Formula  Symmetry  Method  Remark  Static dielectric constant
Ge3 Mg5 O12 Zn1  P1  PBEsol  -  6.6
Ag1 Na1 S4 Sn1 Zn1  I-4  PBEsol  doubtful  9.1
Li8Te3SeO16  P2  PBEsol  -  9.6
CuAgB2Se4  I-4  PBEsol  -  11.1